Simulation summary

Within the study of doping limits (r2SCAN, against HSE06's band edges), chalcopyrite-type CuPN2 is found to have an n-type pinning energy below the CBM of 2.32 eV and an EF − EV at the p-type doping limit of -1.36 eV. Rb2Sn2O3 (space group R-3m) was studied in the study of doping limits (r2SCAN+rVV10, against HSE06's band edges), where its n-type pinning energy below the CBM equals -0.13 eV. chalcopyrite-type ZnSiP2 was studied in the study of doping limits (r2SCAN, against HSE06's band edges), where its n-type pinning energy below the CBM equals -0.054 eV and its EF − EV at the p-type doping limit equals -0.06 eV. Within the study of doping limits (r2SCAN+rVV10, against HSE06's band edges), KNa3Al4Se6 (space group C2/m) is found to have an n-type pinning energy below the CBM of 0.81 eV and an EF − EV at the p-type doping limit of -0.23 eV. Ba2CaMoO6 (space group Fm-3m) was studied in the study of doping limits (r2SCAN+rVV10, against HSE06's band edges), where its n-type pinning energy below the CBM equals -0.92 eV. Within the study of doping limits (r2SCAN+rVV10, against HSE06's band edges), Hg2CdS3 (space group Cc) is found to have an n-type pinning energy below the CBM of -0.71 eV and an EF − EV at the p-type doping limit of 0.17 eV. Within the study of doping limits (r2SCAN+rVV10, against HSE06's band edges), As4Se4 (space group P21/c) is found to have an n-type pinning energy below the CBM of 0.41 eV. PrInO3 (space group Pnma) was studied in the study of doping limits (r2SCAN+rVV10, against HSE06's band edges), where its n-type pinning energy below the CBM equals 0.24 eV and its EF − EV at the p-type doping limit equals 0.57 eV.